Simulation summary

At the HSE06 hybrid DFT level, the (101) surface of Sr2Sn [Pnma] (ending in Sn over Sr, from the bulk band edges) shows an electron affinity of 2.48 eV. According to HSE06 hybrid DFT, ZnHfN$_{2}$(1 0 0) surface [I4$_{1}$/amd, no. 141] (ZnHfN$_{2}$-terminated, with ZnHfN$_{2}$ beneath, from the bulk band edges) has an electron affinity of 2.40 eV.